Compound  Space group  Case  Functional  Remark  Electron band mass [m_0]
In5GaSe5S  Cm  sheet, 2 layers  DFT (LDA)  -  0.15
Al$_3$BMg$_6$S$_{12}$  Pm  -  DFT (PBE)  -  2.34
Bi$_3$SbSeTe$_5$  Cm  sheet, 1-layer-thick film  DFT (LDA)  -  0.09
Cs$_2$NbO$_{12}$SbW$_2$  C2/m  -  DFT (r2SCAN)  doubtful  2.36
Pb$_2$SSe  Cm  -  DFT (PBE)  doubtful  0.19
W4Se7S  R3m  -  r2SCAN+D3(BJ)  -  0.54
Pt$_2$S$_2$Se$_4$Ti  Cm  sheet, 2-layer stack  r2SCAN+D3(BJ)  -  1.01
YScN2  P4/nmm  -  DFT (r2SCAN)  doubtful  0.23
scandium aluminum oxide (ScAlO$_3$)  R$\bar{3}$c  -  RPBE  -  2.15
LiO4I  I41/a  -  PBEsol+D3  doubtful: it relaxed to a cell whose proportions differ from the given one's by over 8%  0.42
gadolinium indium nitride (GdInN$_2$)  R$\bar{3}$m  -  DFT (PBE)  -  0.12
Al$_4$Ga$_2$InO$_{12}$Sc  Pm  -  mBJ  -  0.48
In$_2$SSe  R3m  sheet, 3-layer stack  r2SCAN+D4  -  0.19
Cd$_3$Se$_2$Te$_2$Zn  Cmm2  -  DFT (PBE)  -  0.05
Al$_3$GaIn$_2$Se$_4$Te$_2$  -  sheet  DFT (LDA)  doubtful  0.50
magnesium zinc scandium sulfide (MgZnSc$_4$S$_8$)  F$\bar{4}$3m  -  DFT (PBEsol)  -  0.35
yttrium aluminum oxide (YAlO$_3$)  R$\bar{3}$  -  DFT (LDA)  doubtful  0.67
titanium cobalt iridium antimonide (Ti$_4$Co$_3$IrSb$_4$)  P$\bar{4}$3m  -  DFT (r2SCAN)  -  1.71
Ba$_4$HfO$_{12}$TiZr$_2$  I4/mmm  -  DFT (r2SCAN)  doubtful  0.81
FTl-I  -  sheet, 2-layer stack  GLLB-SC  -  0.44
Cu$_3$S$_3$SeTa  R3m  -  rev-vdW-DF2  -  1.18
epsilon-InSe  -  sheet, 1-layer-thick film  optB88-vdW  -  0.18
GeN$_8$Si$_4$Zr  F$\bar{4}$3m  -  DFT (PBEsol)  -  0.30
Ge$_5$P$_6$Si  Cm  -  PBE+D3  doubtful: the gap is so narrow that the bands may be inverted  0.28
hafnium platinum sulfide (HfPtS$_4$)  P2/m  -  PBE+D3(BJ)  doubtful: the cell's symmetry or starting geometry may have kept it from a lower structure  0.43
copper indium aluminum oxide (Cu$_2$InAlO$_4$)  P$\bar{3}$m1  -  DFT (LDA)  -  0.52
strontium hafnium zirconium oxide (Sr$_4$Hf$_3$ZrO$_{12}$)  P4/m  -  DFT (PBE)  -  0.65
Ge2SSe  Pmc21  sheet, 1 layer  rev-vdW-DF2  -  0.28
Cd4SSeTe2  R3m  -  DFT (r2SCAN)  -  0.09
ClCsI$_5$RbSn  Imm2  -  AM05  -  0.29
Zr4Sr2CaBaO12  Imm2, #44  -  DFT (PBEsol)  -  0.74
Al$_5$As$_6$GaInP  Cm  -  DFT (PBE)  -  0.09